Computed values

At the r2SCAN+rVV10 level, a single Cu adatom on Mo(110) with Au in a quarter of its top layer (remark: the added element's arrangement is assumed) shows an adatom–Au bond length (shortest) at the most stable site of 2.48 Å and a Bader charge in the ground-state adsorption site of -0.14 e.

At the r2SCAN+rVV10 level, a single Cr adatom at a densely packed step edge of Au(100) shows a nearest-neighbor Au distance at the step foot of 2.68 Å, a Bader net atomic charge at the bottom of the step of 0.86 e and a Hirshfeld local magnetic moment magnitude at the bottom of the step of 4.29 Bohr magnetons.